Simulation summary

Within transition-state theory on HSE06-D3(BJ)//r2SCAN+rVV10, the reaction O-H* + Al(iBu)3 → O-Al(iBu)2* + isobutane (Al(iBu)3 = triisobutylaluminium) on SiOCH, modeled as methylated amorphous SiO₂ with 2.8 Si-CH₃ and 1.4 OH per nm² (at a gas pressure of 10 Pa, in a 1.45 nm² simulation cell) (remark: r2SCAN+rVV10 missed its lab check on sticking probabilities; crowded by its periodic images; one patch of a glass that a learned potential made; the slab may have a lower form) is found to have a log10 of the site-normalised net rate (s⁻¹) at 150 °C, parallel reactions not considered of 4.3, a log10 of the site-normalised net rate (s⁻¹) at 250 °C, parallel reactions not considered of 4.2, a log10 of the site-normalised net rate (s⁻¹) at 350 °C, parallel reactions not considered of 4.2 and a log10 of the site-normalised net rate (s⁻¹) at 450 °C, parallel reactions not considered of 4.1.
The reaction O-H* + RuO4 → O-RuO3(OH)* on model native oxide of Cu: Cu₂O(100), bridging OH coverage 5.6 per nm² (at a gas pressure of 10 Pa, in a 1.43 nm² simulation cell) was studied in transition-state theory on rev-vdW-DF2//r2SCAN+rVV10 (remark: this method missed its lab check on sticking probabilities; a lower path may exist; a structure isn't fully relaxed; an electron probably moves on adsorption; its electronic state is in doubt; the path was followed in a higher electronic state; the product can fall back, so it assumes a further step that takes 1 s), where its log10 of the site-normalised net rate (s⁻¹) at 150 °C, parallel reactions not considered equals -5.5, its log10 of the site-normalised net rate (s⁻¹) at 250 °C, parallel reactions not considered equals -4.7, its log10 of the site-normalised net rate (s⁻¹) at 350 °C, parallel reactions not considered equals -4.7 and its log10 of the site-normalised net rate (s⁻¹) at 450 °C, parallel reactions not considered equals -5.8.